DFT results

At the r2SCAN level, Cs3Mg2F7 (space group I4/mmm, No. 139) shows a B0 of 46 GPa.

At the r2SCAN+U level, Sr8Y3Cu8ScNb4O32 (space group P1, No. 1) shows a B0 of 131 GPa.

At the r2SCAN level, VRh (space group Cmmm, No. 65) shows a B0 of 225 GPa.

According to r2SCAN, BaPt5Si12 (space group C2/m, No. 12) has a B0 of 144 GPa.

At the r2SCAN level, Sr6P3N (space group R-3c, No. 167) shows a B0 of 36 GPa.

At the r2SCAN+rVV10 level, Ag2HgSnTe2Se2 (space group C2) shows a B0 of 36 GPa.

According to r2SCAN, K8Li8Pb7AlF48 (space group P312, No. 149) has a B0 of 28 GPa.

At the r2SCAN+rVV10 level, TiS3 (space group P21/m) shows a B0 of 44 GPa.

According to r2SCAN, Y12Co5Bi (space group Immm) has a B0 of 56 GPa.

At the r2SCAN level, Dy6MoO12 (space group R-3, No. 148) shows a B0 of 161 GPa.

At the r2SCAN+rVV10 level, Er3NiGaS7 (space group P63, No. 173) shows a B0 of 74 GPa.

According to r2SCAN, Fe3Ni6Ga (space group Cmmm, No. 65) has a B0 of 197 GPa.

According to r2SCAN+rVV10, Nb3B2 (space group P4/mbm, No. 127) has a B0 of 249 GPa.

According to r2SCAN+rVV10, Pb2Te3 (space group C2/c, No. 15) has a B0 of 31 GPa.

At the r2SCAN+rVV10 level, HfTaN2 (space group P4/mmm, No. 123) shows a B0 of 321 GPa.

According to r2SCAN, Mg2HfTa3N6 (space group P63/mcm) has a B0 of 277 GPa.

At the r2SCAN+rVV10 level, Na3AlAs2 (space group Ibam, No. 72) shows a B0 of 25 GPa.

According to r2SCAN+rVV10, RbCu4Se3 (space group P4/mmm) has a B0 of 49 GPa.

According to r2SCAN, MgAlH5 (space group C2221, No. 20) has a B0 of 51 GPa.

At the r2SCAN level, LaNi2Si2 (space group I4/mmm, No. 139) shows a B0 of 123 GPa.

According to r2SCAN+rVV10, Sc3Se4 (space group C2/m, No. 12) has a B0 of 61 GPa.

At the r2SCAN+U level, Ba15Cu8ScO24 (space group P1, No. 1) shows a B0 of 82 GPa.

According to r2SCAN, Ba5InIr4O18 (space group P1, No. 1) has a B0 of 48 GPa.

At the r2SCAN level, CoPd8 (space group I4/mmm) shows a B0 of 182 GPa.

At the r2SCAN+U level, LuCrO4 (space group I41/a, No. 88) shows a B0 of 166 GPa.

At the r2SCAN level, ZrNiCd (space group P-62m) shows a B0 of 130 GPa.

According to r2SCAN+rVV10, Y2Te5 (space group Cmcm, No. 63) has a B0 of 50 GPa.

According to r2SCAN, LiBiBr4 (space group C2/m) has a B0 of 10 GPa.

According to r2SCAN, Ni3CuGa (space group Pnma, No. 62) has a B0 of 197 GPa.

Experiment gives CrVO4 (Cmcm) a bulk modulus of 63 GPa (CrVO4-type). According to r2SCAN, orthorhombic chromium vanadate has a B0 of 109 GPa.

At the r2SCAN level, strontium stannate (space group R-3, No. 148) shows a B0 of 124 GPa.

According to r2SCAN, Zn3Al2Te6 (space group R3, No. 146) has a B0 of 36 GPa.